Calculations on LiMgPdSb in F-43m with r2SCAN meta-GGA yield a net spin moment of 0.00 μ_B/atom. Calculations on LuCuS2 in P63mc with HSE06 hybrid DFT yield a calculated smallest direct gap of 3.16 eV. With r²SCAN+U, we obtain for delafossite CuFeO2 in R-3m a FM stabilisation energy with both spin configurations on a common structure of -11.2 meV per magnetic atom, a change in ferromagnetic stabilization energy per 1% increase in volume of 0.25 meV per magnetic atom, an excess volume ΔV/V of the FM configuration over the antiparallel configuration of 0.06 %, a ratio of magnetic moment magnitudes, parallel to antiparallel spin order of 1.02, a relative decrease in the AFM stabilization energy for a 1% volume expansion of 2.2 % and an energy difference EFM − E_AFM at the same geometry of 11 meV per magnetic atom. Calculations on MnFeGaSe4 in I-4 with r2SCAN meta-GGA yield a calculated band gap of 0.67 eV. Calculations on Cr3VO6 in R3 (gap: own, wavelength: 589, thickness: 500) with r²SCAN+U with independent particles and r²SCAN+U's gap, where absorption reaches 1 per μm yield a threshold energy hν for an absorption coefficient of 1 per micron of 1.39 eV. Calculations on schreibersite (Fe2NiP) with r2SCAN meta-GGA yield a net spin moment of 1.23 μ_B/atom. With the Wannier-Mott model (on r²SCAN's masses and permittivity), we obtain for Sr3Ga4O9 in P-1 (remark: by the Wannier-Mott model) a calculated exciton binding energy Eb accounted for in the optical band gap of 0.50 eV. Measurements on AlP (zinc blende, F-43m) find a formation enthalpy of -167 kJ/mol (298 K). With r²SCAN+rVV10, we obtain for AlP in P-3m1 a formation energy of -0.50 eV atom⁻¹. Calculations on TiVO4 in Pc with r²SCAN+U yield a maximum magnetic moment on an individual atom of 0.75 μB, a Js of 0.19 T and an energy change from FM to the most stable non-FM ordering of 1 meV per magnetic atom. With r2SCAN meta-GGA, we obtain for IrGe3BAs4 in P1 a formation energy of -0.20 eV atom⁻¹. In the lab, La2S3 (γ, Th3P4-defect structure, I-43d) shows an optical gap of 2.8 eV. With r²SCAN+D4, we obtain for La2S3 in Pnma a calculated smallest direct gap of 1.32 eV. With r2SCAN meta-GGA, we obtain for Pd2ScO4 in I41/a a net spin moment of 0.00 μ_B/atom.